gas-phase dissociative ionization e⁻ + Nb(NtBu)F → Nb(NtBu)⁺ + F + 2 e⁻ by r2SCAN-D4//ωB97X-D3(BJ) (remark: not checked against measurements) → thermochemical threshold at 0 K 12.47 eV
formation of the HfF2(OH)⁺/F⁻ ion pair in electron collisions with free HfF3(OH) molecules by PBE0-D3(BJ)//ωB97X-D3(BJ) (remark: not checked against measurements) → thermochemical threshold at 0 K 11.00 eV
gas-phase dissociative electron attachment e⁻ + GeCl3(OSiMe3) → GeCl3 + OSiMe3⁻ by B2GP-PLYP-D3(BJ)//ωB97X-D3(BJ) (remark: not checked against measurements) → thermochemical threshold at 0 K 1.60 eV
dissociative (e,2e) reaction of gas-phase SiF3(O2CH) leading to neutral SiF2(O2CH) and the F⁺ ion by ωB97M-V//ωB97X-D3(BJ) (remark: not checked against measurements) → thermochemical threshold at 0 K 24.22 eV
the gas-phase dissociative ionization e⁻ + GeMe3(SMe) → GeMe2(SMe) + CH3⁺ + 2 e⁻ by PBE0-D3(BJ)//ωB97X-D3(BJ) (remark: not checked against measurements) → thermochemical threshold at 0 K 13.20 eV
dissociative (e,2e) reaction of gas-phase SbCl5 leading to neutral SbCl4 and the Cl⁺ ion by r2SCAN-D4//ωB97X-D3(BJ) (remark: not checked against measurements) → thermochemical threshold at 0 K 15.34 eV
gas-phase dissociative ionization e⁻ + TaMeCl → TaMe + Cl⁺ + 2 e⁻ by B2GP-PLYP-D3(BJ)//ωB97X-D3(BJ) (remark: not checked against measurements; a ground state's spin is unsure) → thermochemical threshold at 0 K 17.68 eV
the gas-phase dissociative ionization e⁻ + GeCl2(OH) → GeCl(OH)⁺ + Cl + 2 e⁻ by PBE0-D3(BJ)//ωB97X-D3(BJ) (remark: not checked against measurements) → thermochemical threshold at 0 K 11.81 eV